First-principles data

formula  symmetry  system  method  result  experiment
Nb2V3Al  R-3m  -  MGGAC  density of states within about 0.4 eV of the Fermi level 1.040 states/eV per atom  -
CsCl-type RhAl  -  -  r2SCAN meta-GGA  density of states within about 0.4 eV of the Fermi level 0.296 states/eV per atom; shear modulus (Hill average) 113.9 GPa; Young's modulus (Hill average) 290.8 GPa; elastic constant C11 355.3 GPa; elastic constant C12 146.7 GPa; elastic constant C44 120.9 GPa  -
RuCo4Cu9  P-6m2  Rh substituting for Co (site 1 of 2), 25% Rh  HSE06 hybrid DFT  density of states within about 0.4 eV of the Fermi level 0.384 states/eV per atom; spin polarisation near the Fermi level -17.97 %; net spin moment of the cell 6.825 μB; largest spin moment on one atom 2.175 μB  -
Sc3Cu3SiGe2  P31m  gold at the copper position, 1 of 9 replaced  mBEEF  density of states within about 0.4 eV of the Fermi level 0.216 states/eV per atom  -
InAu2Sb  Pm  -  r2SCAN meta-GGA  density of states within about 0.4 eV of the Fermi level 0.382 states/eV per atom  -
Sr2ZrAlO6  Fm-3m  hafnium at the zirconium position, 1 of 4 replaced  WC  density of states within about 0.4 eV of the Fermi level 0.477 states/eV per atom  -
Co6Pd  P-3m1  -  HSE06 hybrid DFT  density of states within about 0.4 eV of the Fermi level 0.213 states/eV per atom; spin polarisation near the Fermi level 2.89 %; largest spin moment on one atom 2.321 μB  -
cubic BaFeO3  Pm-3m  Ta substituting for Ba, 1 in 8  r2SCAN meta-GGA  density of states within about 0.4 eV of the Fermi level 0.225 states/eV per atom; spin polarisation near the Fermi level -5.81 %; largest spin moment on one atom 3.660 μB  -
Ti2C  I4_1/amd  iron at the titanium position, 1 of 16 replaced  r2SCAN meta-GGA  density of states within about 0.4 eV of the Fermi level 0.561 states/eV per atom; spin polarisation near the Fermi level 7.00 %; net spin moment of the cell 3.225 μB; largest spin moment on one atom 2.460 μB  -
CaAlSi  I41md  Ga substituting for Si, 1 in 10  r2SCAN+SOC  density of states within about 0.4 eV of the Fermi level 0.359 states/eV per atom  -
Ba2NiP  R3m  neutral Ba vacancy (site 2 of 2), 28-atom cell  HISS  density of states within about 0.4 eV of the Fermi level 0.454 states/eV per atom  -
Sr2ZnGa3Al4  P-4m2  cadmium at the gallium position (4-fold site), 1 of 12 replaced  r2SCAN meta-GGA  density of states within about 0.4 eV of the Fermi level 0.241 states/eV per atom  -
La2Pd2SiGe3  Amm2  -  HSE06 hybrid DFT  density of states within about 0.4 eV of the Fermi level 0.334 states/eV per atom; energy of mixing from LaPdGe2 and LaPdSi2 in the Cmcm structure 14.10 meV/atom  -
ordered Sn0.125Si0.875  P2_1/m  aluminum at the tin position, 1 of 8 replaced  mBEEF  density of states within about 0.4 eV of the Fermi level 0.109 states/eV per atom  -
Rh3Ga5  P-1  mercury at the gallium position (site 2 of 5), 1 of 20 replaced  DFT (PBEsol)  density of states within about 0.4 eV of the Fermi level 0.292 states/eV per atom  -
L10 NiFe  P4/mmm  -  DFT (PBEsol)  density of states within about 0.4 eV of the Fermi level 0.839 states/eV per atom; spin polarisation near the Fermi level -20.44 %; largest spin moment on one atom 2.574 μB  Fe0.5Ni0.5 (alloy, Fm-3m): ordered moment = 2.6 μB (for Fe, neutron diffraction and magnetometry)
MoCu3Te4  P-43m  neutral copper self-interstitial, 32-atom supercell  mBEEF  density of states within about 0.4 eV of the Fermi level 0.706 states/eV per atom  -
Co3NiGe8  C2  -  r2SCAN+rVV10  density of states within about 0.4 eV of the Fermi level 0.316 states/eV per atom  -
CsNa2Bi  Pmmn  -  DFT (PBEsol)  density of states within about 0.4 eV of the Fermi level 0.390 states/eV per atom  -
TiPdTe4  P-3m1  tin at the titanium position, 1 of 4 replaced  HSE06 hybrid DFT  density of states within about 0.4 eV of the Fermi level 0.266 states/eV per atom  -
SrMg3Ag2  P6/mmm  neutral nitrogen interstitial defect, 36-atom supercell  r2SCAN+SOC  density of states within about 0.4 eV of the Fermi level 0.451 states/eV per atom  -
TiFe2Al  P4/mmm  Cd substituting for Al, 12.5% Cd  AM05  density of states within about 0.4 eV of the Fermi level 0.969 states/eV per atom; net spin moment of the cell 6.707 μB; largest spin moment on one atom 0.639 μB  -
Ba2Cd  I4/mmm  -  r2SCAN meta-GGA  density of states within about 0.4 eV of the Fermi level 0.959 states/eV per atom  -
CaIn2Ga2  I4/mmm  -  r2SCAN+D3(BJ)-ATM  density of states within about 0.4 eV of the Fermi level 0.260 states/eV per atom  -
Pd2AuAgSn4  P-3m1  -  BEEF-vdW  density of states within about 0.4 eV of the Fermi level 0.411 states/eV per atom  -
SnGe4Si  P1  neutral Sn-on-Ge antisite (site 3 of 8), 24-atom cell  HSE06 hybrid DFT  density of states within about 0.4 eV of the Fermi level 0.015 states/eV per atom  -
RuCo5Cu2  P-6m2  -  r2SCAN meta-GGA  density of states within about 0.4 eV of the Fermi level 0.809 states/eV per atom; spin polarisation near the Fermi level -46.43 %; largest spin moment on one atom 1.836 μB  -
YNiO3  R-3c  neutral yttrium vacancy, 40-atom supercell  r2SCAN meta-GGA  density of states within about 0.4 eV of the Fermi level 0.196 states/eV per atom; net spin moment of the cell 4.999 μB; largest spin moment on one atom 0.906 μB  -
Sc2IrInO8  Cmmm  -  DFT (PBEsol)  density of states within about 0.4 eV of the Fermi level 0.437 states/eV per atom  -
La3YTe4O4  C2  -  r2SCAN meta-GGA  density of states within about 0.4 eV of the Fermi level 0.177 states/eV per atom; energy of mixing from LaTeO and YTeO in the Cmce structure 5.366 meV/atom  -
Ti4N  Cmmm  -  r2SCAN meta-GGA  density of states within about 0.4 eV of the Fermi level 0.752 states/eV per atom  -
La4PS3  I4/mmm  -  r2SCAN+D3(BJ)-ATM  density of states within about 0.4 eV of the Fermi level 0.466 states/eV per atom  -